DFT results

Calculations on Li2BeSiTe4 (I-4) (under 6 GPa) with r²SCAN yield a calculated smallest direct gap of 1.867 eV.

With HSEsol, we obtain for Te2Se (R3m) a calculated smallest direct gap of 0.927 eV.

Calculations on K2MgGeSe4 (I-42m) ((110) biaxial strain, ε = +1.2%) with DFT-LDA yield a calculated smallest direct gap of 1.800 eV.

Calculations on Sn2PtSSe5 (P3m1) with B3LYP yield a calculated smallest direct gap of 1.941 eV.

Calculations on RbK2P (Fm-3m) with HSE yield a calculated smallest direct gap of 1.654 eV.

With LMBJ, we obtain for CdZn7Se2Te6 (Pmm2) (+1.6% biaxial (010) strain at constant perpendicular cell length) a calculated smallest direct gap of 2.006 eV.

With HSE, we obtain for BeZn3Te4 (R3m) (+4.5% shear strain between [1-100] and [0001]) a calculated smallest direct gap of 2.500 eV.

With HSE12+SOC, we obtain for Na3TeF (Pm-3m) a calculated smallest direct gap of 3.520 eV.

Calculations on Mg2Al2S3Te2 (P-3m1) ((0001) biaxial strain, ε = -0.8%) with DFT-LDA yield a calculated smallest direct gap of 2.752 eV.

With GW (G0W0@r2SCAN), we obtain for PCl2Br (P1) a calculated smallest direct gap of 4.440 eV.

Calculations on Rb2PdSe2 (Immm) with r²SCAN yield a calculated smallest direct gap of 1.605 eV.

With GLLB-SC, we obtain for β-cristobalite-type germanium dioxide (I-42d) ((001) biaxial strain, ε = +1%) a calculated smallest direct gap of 7.122 eV. Experimentally, unstrained GeO2 (rutile, P42/mnm) has a band gap of 4.68 eV.

Calculations on CsKSe (F-43m) with HSE yield a calculated smallest direct gap of 3.093 eV.

With HSE, we obtain for ordered Sn0.125Si0.875 (Pmm2) a calculated smallest direct gap of 0.975 eV.

With HSE, we obtain for ordered BaSe0.25Te0.75 (Cmmm) ((001) biaxial strain, ε = +0.8%) a calculated smallest direct gap of 2.377 eV.

With LAK, we obtain for BaBe2N2 (I4/mcm) a calculated smallest direct gap of 1.777 eV.